- ordered In₀.₅Al₀.₂₅Ga₀.₂₅Te [Cm, No. 8]: PET-OMat-S (machine-learned potential) GH 9.84 GPa, Young's modulus (Voigt–Reuss–Hill average) 23.69 GPa, max. Γ phonon freq. (computed cell) 320.9 cm-1, formation energy referenced to the Cm phases of InAlTe₂ and InGaTe₂ -0.242 meV/atom, Poisson's ratio from the Hill-averaged bulk and shear moduli 0.204, speed of sound (longitudinal, polycrystalline) 2.245 km/s
- Na₂LaBiTeS₃ [Pm, No. 6]: evGW@r2SCAN calculated Eg (direct) 3.297 eV